cubic diamond (carbon), 10 GPa by HSE06@PBE => computed smallest direct gap 7.020 eV; vs measured: C (diamond, Fd-3m) at ambient pressure: smallest direct gap = 7.4 eV (298 K)